Formula & Symmetry & Case & Theory & Remark & Result & experiment \\
\hline
CoPtSi$_2$(010) slab & No. 26 & 5.9-Å-thick slab & DFT (r2SCAN) & - & mean density of states in a window of roughly ±0.2 eV centred on E$_F$ 0.446 states/eV per atom & - \\
SnSiC$_2$(10-10) slab & No. 186 & 11.6-Å-thick slab & MACE-MPA-0+D3(BJ) (machine-learned potential) & - & γ$_{surf}$ 1.33 J m-2 & - \\
TaNbCo$_6$ & No. 123 & substitutional Cu on the Co site (Cu$_\text{Co}$) (next to 8 Co and 4 Ta), with 8.33% copper & DFT-PBE & - & net spin magnetization integrated over the cell 0.058 Bohr magnetons; largest atomic spin magnetic moment 0.009 Bohr magnetons & - \\
rock-salt magnesium sulfide & No. 225 & - & MACE-MPA-0 (machine-learned potential) & - & heat of formation -1.43 eV atom⁻¹ & formation enthalpy -79.4 kcal/mol (298 K) \\
Li$_3$CaMnN$_3$ & No. 148 & substitutional Cu on the Ca site (Cu$_\text{Ca}$), 1/4 substitution & DFT-PBEsol & doubtful: the moment doesn't fit the electron count, so bands are partly filled on this k-mesh & net spin magnetization integrated over the cell 0.880 Bohr magnetons; largest atomic spin magnetic moment 1.536 Bohr magnetons & - \\
ZrSnS$_3$Se & No. 156 & substitutional N on the Se site (N$_\text{Se}$), 1/4 substitution & TPSS & - & net spin magnetization integrated over the cell 1 Bohr magnetons; largest atomic spin magnetic moment 0.562 Bohr magnetons & - \\
α-cristobalite SiO2 & P41212 & neutral Si vacancy, 24-atom cell, O-rich & SevenNet-l3i5 (machine-learned potential) & - & E$_{form}$ 7.44 eV & - \\
ZrTa2Nb3N6 & Amm2 & - & DFT-PBE & - & heat of formation -1.21 eV atom⁻¹ & - \\
HfAl2 & Fd-3m & Au substituting for Al, 3.12% Au & DFT-PBE & - & mean density of states in a window of roughly ±0.4 eV centred on E$_F$ 0.376 states/eV per atom & - \\
LiNiAl$_2$(110) slab & No. 225 & 6.2-Å-thick slab & DFT-PBEsol & - & E$_{vac}$ − E$_F$ 3.94 eV & - \\
AlBN2 & R3m & neutral N vacancy (next to 1 Al and 3 B), 28-atom cell, from the pure elements & DFT-PBEsol & - & E$_{form}$ 4.64 eV & - \\
HfZr$_2$GeO$_8$ & No. 6 & substitutional Ga on the Zr site (Ga$_\text{Zr}$) (site 1 of 2), 1/4 substitution & DFT-PBEsol & - & a 6.250 angstrom; lattice parameter b 3.878 angstrom; unit-cell edge length c 9.285 angstrom; average bond length at the dopant site (5 nearest neighbors) 1.934 angstrom; lattice volume change on a per-atom basis -3.170 % & - \\